* CrTiO3(OH) (Pmc21, No. 26): r2SCAN+U density of states effective mass for electrons 8.1 m_0, conduction-band effective DOS at 300 K 5.7e+20 cm⁻³, energy offset of the next same-spin conduction band 0.01 eV, mh* 3.1 m_0, hole density-of-states effective mass 3.2 m_0, NV (300 K) 1.4e+20 cm⁻³
* NaBa3NpO6 (R-3c, No. 167): r²SCAN density of states effective mass for electrons 8.9 m_0, conduction-band effective DOS at 300 K 6.7e+20 cm⁻³, energy offset of the next same-spin conduction band 0.00 eV, energy separation to the opposite-spin conduction band minimum 0.48 eV, mh* 15 m_0, hole density-of-states effective mass 9.3 m_0
* MgZnMnO4 (Imma, No. 74): r2SCAN+U density of states effective mass for electrons 2.1 m_0, conduction-band effective DOS at 300 K 7.9e+19 cm⁻³, energy offset of the next same-spin conduction band 0.00 eV, mh* 2.3 m_0, hole density-of-states effective mass 4.9 m_0, NV (300 K) 2.7e+20 cm⁻³
* Tl3Sm3NpS8 (R-3m, No. 166): r2SCAN+rVV10 density of states effective mass for electrons 5.2 m_0, conduction-band effective DOS at 300 K 3e+20 cm⁻³, energy offset of the next same-spin conduction band 0.03 eV, mh* 0.42 m_0, hole density-of-states effective mass 0.45 m_0, NV (300 K) 7.7e+18 cm⁻³
* C15H17F2NO2 (P21): r2SCAN+rVV10 density of states effective mass for electrons 7.9 m_0, conduction-band effective DOS at 300 K 5.5e+20 cm⁻³, energy separation between the two lowest conduction bands 0.04 eV, mh* 9.2 m_0, hole density-of-states effective mass 8.1 m_0, NV (300 K) 5.7e+20 cm⁻³
* C12H12Cl3NO2 (P-1, No. 2): r2SCAN+rVV10 density of states effective mass for electrons 12 m_0, conduction-band effective DOS at 300 K 1.1e+21 cm⁻³, energy separation between the two lowest conduction bands 0.29 eV, mh* 9.0 m_0, hole density-of-states effective mass 8.2 m_0, NV (300 K) 5.9e+20 cm⁻³
* Cs2CaSnCl6 (Fm-3m, No. 225): r2SCAN+rVV10 density of states effective mass for electrons 1.9 m_0, conduction-band effective DOS at 300 K 6.4e+19 cm⁻³, energy separation between the two lowest conduction bands 0.30 eV, mh* 1.4 m_0, hole density-of-states effective mass 3.4 m_0, NV (300 K) 1.6e+20 cm⁻³
* ordered Sr0.25Ca0.75MgSi2O6 (P2, No. 3): r²SCAN density of states effective mass for electrons 0.45 m_0, conduction-band effective DOS at 300 K 7.6e+18 cm⁻³, energy separation between the two lowest conduction bands 1.30 eV, mh* 4.3 m_0, hole density-of-states effective mass 5.6 m_0, NV (300 K) 3.4e+20 cm⁻³
* TlPtH2Cl8 (C2/m, No. 12): r2SCAN+rVV10 density of states effective mass for electrons 9.7 m_0, conduction-band effective DOS at 300 K 7.6e+20 cm⁻³, energy offset of the next same-spin conduction band 0.86 eV, mh* 11 m_0, hole density-of-states effective mass 7.7 m_0, NV (300 K) 5.4e+20 cm⁻³
* Cd3ZnF8 (Pm-3m): r²SCAN density of states effective mass for electrons 0.40 m_0, conduction-band effective DOS at 300 K 6.4e+18 cm⁻³, energy separation between the two lowest conduction bands 4.74 eV, mh* 2.9 m_0, hole density-of-states effective mass 7.9 m_0, NV (300 K) 5.6e+20 cm⁻³
* Cd(NH3)2S (C2/c, No. 15): r2SCAN+rVV10 density of states effective mass for electrons 0.32 m_0, conduction-band effective DOS at 300 K 4.6e+18 cm⁻³, energy separation between the two lowest conduction bands 1.01 eV, mh* 1.5 m_0, hole density-of-states effective mass 6.7 m_0, NV (300 K) 4.3e+20 cm⁻³
* TlSr2YBr8 (P2/m, No. 10): r2SCAN+rVV10 density of states effective mass for electrons 13 m_0, conduction-band effective DOS at 300 K 1.2e+21 cm⁻³, energy separation between the two lowest conduction bands 0.00 eV, mh* 0.99 m_0, hole density-of-states effective mass 1.4 m_0, NV (300 K) 4e+19 cm⁻³